BaNdV2O6 (space group Fm-3m) by PBE => G 92 GPa, Young's modulus E 234 GPa
Nb<sub>2</sub>MoBe<sub>2</sub> (space group P4/mbm, no. 127) by r²SCAN => G 111.4 GPa, Young's modulus E 280 GPa
RbOsOF<sub>4</sub> (space group C2/m, no. 12) by r²SCAN+rVV10 => G 31 GPa, Young's modulus E 76 GPa
CaCoSi<sub>2</sub>O<sub>6</sub> pyroxene by r²SCAN+rVV10 => G 66 GPa, Young's modulus E 168 GPa
Cr<sub>2</sub>Ir<sub>3</sub> (space group P-3m1, no. 164), treated as non-magnetic by r²SCAN => G 180 GPa, Young's modulus E 459 GPa
Rb2PdC4 (space group P-3m1) by r²SCAN+rVV10 => G 14 GPa, Young's modulus E 36 GPa
ScNiPb (space group Pnma) by r²SCAN => G 29 GPa, Young's modulus E 79 GPa
CaRu<sub>2</sub>As<sub>2</sub> (space group I4/mmm, no. 139) by r²SCAN+rVV10 => G 62 GPa, Young's modulus E 157 GPa
Y<sub>2</sub>Be<sub>2</sub>O<sub>5</sub> (space group Cc, no. 9) by r²SCAN => G 87 GPa, Young's modulus E 222 GPa
Mg<sub>2</sub>Au<sub>3</sub>Ga (space group P-3m1, no. 164) by PBE => G 15 GPa, Young's modulus E 43 GPa
Pd3Bi2 (space group P-6m2) by r²SCAN => G 7 GPa, Young's modulus E 20 GPa
ScNiIrSi3 (space group I4/mmm) by r²SCAN => G 95.6 GPa, Young's modulus E 241 GPa
WP (tungsten phosphide) (space group P-6m2, no. 187) by PBE => G 142 GPa, Young's modulus E 356 GPa
Hf2Al4C5 (space group R-3m) by PBE => G 131.1 GPa, Young's modulus E 319 GPa
ZrNi<sub>3</sub>Au<sub>2</sub> (space group P6<sub>3</sub>mc, no. 186), treated as non-magnetic by r²SCAN => G 58 GPa, Young's modulus E 158 GPa
Ce<sub>2</sub>Cr<sub>4</sub>Al<sub>3</sub>C<sub>3</sub> (space group C2/m, no. 12) by r²SCAN => G 96.6 GPa, Young's modulus E 228 GPa